Computed values

Task: estimate the r2SCAN result for a-InGaZnO₄ (cooled at 270 K/ps) with interstitial H (charge -1, with H bonded to Zn at 1.74 Å, In at 1.98 Å, Zn at 2.10 Å, and 2.43 Å from the nearest O) (remark: a learned potential made the glass; this method's wavenumbers just missed their lab check).
Answer: highest harmonic vibrational frequency of H 1241 cm-1 and H Bader charge -0.46 e